## rhombohedral MgCdZn5O7 (space group R3m), neutral Cd_{Zn} (site 3 of 5), 42-atom cell, chemical potentials of the pure elements
HSE06 results
E_form: 1.21 eV

## Ag7AuCuSn2 (space group Cm)
PBEsol results
volume: 17.2 Å3/atom